DFT results

saddle point for the gas-phase WOF4 + CH3CH2OH → WO(CH3CH2O)F3 + HF protonolysis reaction, singlet path / ωB97X-D3(BJ) / H-F distance (forming bond): 1.17 Å / H-F Mayer bond order (forming bond): 0.47
saddle point for the gas-phase Rh(CH3O)F5 + CH3OH → Rh(CH3O)2F4 + HF protonolysis reaction, quartet path / ωB97X-D3(BJ) / H-F distance (forming bond): 0.94 Å / H-F Mayer bond order (forming bond): 0.91